DFT results

formula	system	method	remark	result
aqueous cleavage of the Si-O bond of SiF2-O in the ring SiF2O(SiH2O)4 (a cluster model of SiO2) by water	3 further explicit waters, in pure water, associative path	PBE0-D3(BJ)/SMD//B3LYP-D4	this method missed its lab check; the change with temperature is unreliable	log10 k (Eyring, per bond, k in s⁻¹, 80 °C, pure water) 5.1; log10 k (Eyring, per bond, k in s⁻¹, 160 °C, pure water) 4.9
aqueous cleavage of the Si-N bond of Si(NH2)2(OH)-NHSiH3 (a cluster model of silicon nitride) by H2O2 (keeping its O-O bond)	3 further explicit waters, etchant at 1 mol/L, associative path	ωB97M-V/C-PCM//B3LYP-D4	this method missed its lab check; the change with temperature is unreliable; ωB97M-V's Si-N barriers are far below those from measured etch rates	common logarithm of the transition-state theory (TST) rate per bond per second in 1 molar etchant at 80 °C 2.0
aqueous cleavage of the Zn-O bond of Zn(OH)(H2O)2-OGa(OH)2(H2O) (a cluster model of an oxide of In, Ga, Zn or Sn, such as IGZO or ITO) by HF with H3O⁺	3 further explicit waters, etchant at 1 mol/L, its parts already together, a path on which the metal first binds the new group	LC-ωPBE-D3(BJ)/SMD//B3LYP-D4	this method missed its lab check; the change with temperature is unreliable; the metal has fewer neighbors than in many solids, so may react far more easily than its film; the metal may hold too few waters; ωB97M-V's barriers on metals are below measured ones; forms with a further bridge, which can be much lower, were left out	log10 of the per-bond transition state theory rate in s⁻¹ at 80 °C with 1 M preformed etchant complex 8.8
F⁻-induced scission of the Ge-H bond of GeH(GeH3)F-H (a Ge model cluster) in water	3 further explicit waters, etchant at 1 mol/L, associative path	LC-ωPBE-D3(BJ)/SMD//B3LYP-D4	this method missed its lab check; the change with temperature is unreliable; a lower path may exist; ωB97M-V's barriers for Ge and SiGe are far above those from measured etch rates	common logarithm of the transition-state theory (TST) rate per bond per second in 1 molar etchant at 80 °C -14.0
cleavage of the Si–N bond of the silicon nitride cluster model Si(NHSiH3)2F-NHSiH3 by NH3 in aqueous solution	3 further explicit waters, etchant at 1 mol/L, associative path	LC-ωPBE-D3(BJ)/SMD//B3LYP-D4	this method missed its lab check; the change with temperature is unreliable; ωB97M-V's Si-N barriers are far below those from measured etch rates	common logarithm of the transition-state theory (TST) rate per bond per second in 1 molar etchant at 80 °C -0.5
Zn–O cleavage by H3PO4(aq) in Zn(OH)(H2O)2–OGa(OH)2(H2O) (In, Ga, Zn or Sn oxide model cluster, e.g. for IGZO or ITO)	3 further explicit waters, etchant at 1 mol/L, a path on which the metal first binds the new group	r2SCAN-D4/SMD//B3LYP-D4	this method missed its lab check; the change with temperature is unreliable; the metal has fewer neighbors than in many solids, so may react far more easily than its film; the metal may hold too few waters; ωB97M-V's barriers on metals are below measured ones; forms with a further bridge, which can be much lower, were left out	common logarithm of the transition-state theory (TST) rate per bond per second in 1 molar etchant at 80 °C 10.2; common logarithm of the transition-state theory (TST) rate per bond per second in 1 molar etchant at 160 °C 10.7
the aqueous cleavage of the Si-F bond of Si(OSiH3)(OH)2-F (a cluster model of fluorinated SiO2) by acid hydrolysis with H3O⁺	3 further explicit waters, etchant at 1 mol/L, associative path	ωB97M-V/C-PCM//B3LYP-D4	this method missed its lab check; the change with temperature is unreliable; probably too high, as the hydronium must stay beside the bond	common logarithm of the transition-state theory (TST) rate per bond per second in 1 molar etchant at 80 °C -5.7; common logarithm of the transition-state theory (TST) rate per bond per second in 1 molar etchant at 160 °C -4.3
Si–O bond cleavage in Si(OH)3-OSi(OH)3 (a cluster model of SiO2) by H2PO4⁻ in aqueous solution	3 further explicit waters, etchant at 1 mol/L, associative path	LC-ωPBE-D3(BJ)/SMD//B3LYP-D4	this method missed its lab check; the change with temperature is unreliable	common logarithm of the transition-state theory (TST) rate per bond per second in 1 molar etchant at 80 °C 3.1; common logarithm of the transition-state theory (TST) rate per bond per second in 1 molar etchant at 160 °C 2.8